First-principles data

compound, system, theory, remark, ΔSBH for electrons (positive = increase in effective work function) [eV]
Hf on Mo's site in a stack of monoclinic HfO2(010) between Mo(110) electrodes with 5.6 more O per nm², "in the electrode's outer plane at interface 1, at a site bonded to 9 Mo + 2 O, 9.4×10¹³ per cm²", r²SCAN, one site in one model; only its sign was checked against measurements, 0.01
interstitial F in a stack of amorphous HfO2 and amorphous SiO2 between TiN(001) electrodes with 1.7 more O per nm², "2.6 Å inside the electrode from interface 1 (with the amorphous HfO2), 8.6×10¹³ per cm²", LAK, one site in one model; another form of the defect shifts it differently; only its sign was checked against measurements, 0.01
Cl replacing N in the TiN(001) / a-HfO2 / TiN(001) stack, "in the electrode's outer plane at interface 1, at a site bonded to 5 Ti, 8.6×10¹³ per cm²", r²SCAN, one site in one model; only its sign was checked against measurements, -0.03
Al_Zr substitution in the TiN(001)/amorphous ZrO2/TiN(001) sandwich containing 5.2 extra O per nm², "2.5 Å from the electrode's outer plane at interface 1, at a site bonded to 1 N + 6 O, 8.6×10¹³ per cm²", GGA-PBEsol, one site in one model; includes a wider rearrangement of the stack; only its sign was checked against measurements, 0.16
Cl_i in an Ru(0001)/a-Al2O3/Ru(0001) stack, "2.0 Å from the electrode's outer plane at interface 1, 10.5×10¹³ per cm²", GGA-PBEsol, one site in one model; only its sign was checked against measurements, -0.03